DFT results

YGaH6 [R-3m] by revTPSS → formation energy -0.03 eV atom⁻¹
MgSc2Se2Te2 [#1] by DFT-r2SCAN → volume 33.4 Å³/atom
AgCdCu [#107] by DFT-PBEsol → density of states within about 0.2 eV of the Fermi energy 0.269 states/eV per atom, VRH shear modulus G 27.21 GPa, VRH Young's modulus 75.55 GPa, orientationally averaged unscreened plasma frequency 8.818 eV, bare in-plane plasma frequency ω_p,ab 9.078 eV, c-axis Drude plasma frequency 8.271 eV
AsGa2In2P3 [#5] by DFT-r2SCAN → mixing energy relative to InGaP2 and InGaAs2 in the I-42d structure 3.365 meV atom⁻¹
Fr4Na4Se3Te [#107] by r²SCAN+D4 → m_h* (harmonic average over directions) 1.077 m₀
AlB2-type HfB2 [P6/mmm], +1.5% biaxial strain in the (10-10) plane by OFR2 → density of states within about 0.2 eV of the Fermi energy 0.096 states/eV per atom, strain energy per atom 7.956 meV atom⁻¹, mean in-plane stress σ_∥ (positive = tensile) 8.797 GPa
MgO2S2Zn3 [#25] by DFT-HSE06 → average distance between each Zn atom and its closest neighbour 2.022 Å
AuHfIn [#63] by rSCAN (remark: doubtful: it includes the strain energy of another functional's geometry) → formation energy -0.38 eV atom⁻¹
Ag2CuSbTe4 [#121] by DFT-PBEsol (remark: without LO-TO splitting) → highest phonon wavenumber at q = 0 (without LO–TO splitting) 179 cm^-1
BaPt3Ag2 [P6/mmm] by SCAN → density of states within about 0.2 eV of the Fermi energy 0.333 states/eV per atom
F5PdRb2 [#123], +1.2% (100) biaxial strain by DFT-r2SCAN → calculated band gap 0.00 eV
titanium diselenide [#186], -0.8% (0001) biaxial strain by optB88-vdW → density of states within about 0.2 eV of the Fermi energy 0.324 states/eV per atom, strain energy per atom 1.366 meV atom⁻¹, mean in-plane stress σ_∥ (positive = tensile) -1.039 GPa
GeLi2MgS2Se2 [#5] by r²SCAN+SOC → formation energy -1.13 eV atom⁻¹
Au2HgS3SeSi [#8] by evGW0@PBEsol → calculated band gap 1.64 eV
scandium arsenate [#13] by DFT-PBEsol → K_0 181 GPa
IrRh2Pt [I-4m2] by TPSS → density of states within about 0.2 eV of the Fermi energy 1.315 states/eV per atom, Fermi velocity averaged over the Fermi surface 4.154 10⁵ m/s